DFT (r2SCAN) predicts that Mg7Al13 (No. 164) has a colour CIELAB (L*) of 94, a colour CIELAB (a*) of 0.00, a colour CIELAB (b*) of 0.00 and a colour CIELAB (C*) of 0.00. DFT (r2SCAN) gives LaYPdAu (Amm2) a colour CIELAB (L*) of 74, a colour CIELAB (a*) of -2, a colour CIELAB (b*) of 3 and a colour CIELAB (C*) of 4. DFT (r2SCAN) predicts that Ba2Ga4SnGe3 (P-4m2) has a colour CIELAB (L*) of 80, a colour CIELAB (a*) of -1, a colour CIELAB (b*) of -4 and a colour CIELAB (C*) of 4. DFT (r2SCAN) gives Ni2ZrSb (No. 194) a colour CIELAB (L*) of 73, a colour CIELAB (a*) of 3, a colour CIELAB (b*) of -2 and a colour CIELAB (C*) of 3. DFT (r2SCAN) predicts that SrRh4Sb12 (No. 204) has a colour CIELAB (L*) of 79, a colour CIELAB (a*) of 0.00, a colour CIELAB (b*) of -2 and a colour CIELAB (C*) of 2. DFT (r2SCAN) predicts that CaIr4B4 (No. 86) has a colour CIELAB (L*) of 74, a colour CIELAB (a*) of -2, a colour CIELAB (b*) of 2 and a colour CIELAB (C*) of 3. DFT (r2SCAN) gives Ti4MoN4 (No. 87) a colour CIELAB (L*) of 83, a colour CIELAB (a*) of 0.00, a colour CIELAB (b*) of 3 and a colour CIELAB (C*) of 3. DFT (r2SCAN) predicts that Ti3ZnIn2 (No. 123) has a colour CIELAB (L*) of 76, a colour CIELAB (a*) of -1, a colour CIELAB (b*) of 1 and a colour CIELAB (C*) of 1. r2SCAN+rVV10 gives Er4Sb3 (I-43d) a colour CIELAB (L*) of 66, a colour CIELAB (a*) of 7, a colour CIELAB (b*) of -3 and a colour CIELAB (C*) of 8. DFT (r2SCAN) gives MoGaGe (No. 43) a colour CIELAB (L*) of 76, a colour CIELAB (a*) of -3, a colour CIELAB (b*) of 7 and a colour CIELAB (C*) of 7. DFT (r2SCAN) gives Y2PdAl (No. 123) a colour CIELAB (L*) of 78, a colour CIELAB (a*) of 0.00, a colour CIELAB (b*) of 8 and a colour CIELAB (C*) of 8. DFT (r2SCAN) predicts that MgNi2In (No. 123) has a colour CIELAB (L*) of 72, a colour CIELAB (a*) of 1, a colour CIELAB (b*) of 10 and a colour CIELAB (C*) of 10.